Computed values

r2SCAN+rVV10 predicts that PbSe (Cmcm) has a hole density-of-states effective mass of 0.81 m_e, a VB effective density of states at room temperature of 1.8e+19 per cm³ and an energy separation ΔE to the next valence band of 0.12 eV.
r2SCAN+rVV10 predicts that SnAgCl₆ (C2/m, monoclinic) has a hole density-of-states effective mass of 9.1 m_e, a VB effective density of states at room temperature of 6.9e+20 per cm³ and a separation of the two highest valence bands in the VBM spin channel of 0.10 eV.
r2SCAN+rVV10 predicts that Ca(OH)I·4H₂O (P1̄, triclinic) has a hole density-of-states effective mass of 6.1 m_e, a VB effective density of states at room temperature of 3.8e+20 per cm³ and an energy separation ΔE to the next valence band of 0.58 eV.
r2SCAN+rVV10 gives AuPd₂F₁₁ (Ibam, orthorhombic) a hole density-of-states effective mass of 9.5 m_e, a VB effective density of states at room temperature of 7.3e+20 per cm³ and an energy separation ΔE to the next valence band of 0.00 eV.
r2SCAN+rVV10 gives Au₄Br₃Cl (Cmm2, orthorhombic) a hole density-of-states effective mass of 1.4 m_e, a VB effective density of states at room temperature of 4e+19 per cm³ and an energy separation ΔE to the next valence band of 0.06 eV.
r2SCAN+rVV10 gives Bi2Te3 (Fmm2) a hole density-of-states effective mass of 0.47 m_e, a VB effective density of states at room temperature of 8.2e+18 per cm³ and an energy separation ΔE to the next valence band of 0.61 eV.
r2SCAN+rVV10 gives BiAsO₃ (P2₁/c, monoclinic) a hole density-of-states effective mass of 1.6 m_e, a VB effective density of states at room temperature of 5e+19 per cm³ and an energy separation ΔE to the next valence band of 0.16 eV.
r2SCAN+rVV10 predicts that In₄YBr₇ (C2/m, monoclinic) has a hole density-of-states effective mass of 2.0 m_e, a VB effective density of states at room temperature of 7e+19 per cm³ and an energy separation ΔE to the next valence band of 0.61 eV.